formula  symmetry  functional  calculated energy band gap [eV]  experimental value
VW₉  I4/mmm  r2SCAN  0.00  -
Ag3Au5S4  P1  HSE06  1.04  -
CuLiNaSb  F4̄3m  HSE06  1.09  -
BaCaN₄Ti₂  P4mm  HSE06  1.88  -
Au₄IrZn₅  P4/m  r2SCAN  0.00  -
CoLi₂Si₃  P4₃32  r2SCAN  0.00  -
HgO₃V  P1̄  HSE06  3.00  -
chalcopyrite lithium indium diselenide  I4̄2d  r2SCAN  2.12  LiInSe2 (Pna21): band gap = 2.86 eV
Be₅MgN₄  R3m  HSEsol  3.54  -
thallium hafnium chloride  P2₁/c  r²SCAN+rVV10  4.20  -
C₄GeTa₄V  P3m1  r2SCAN  0.00  -
NaTlF2  R-3m  HSE06  3.28  -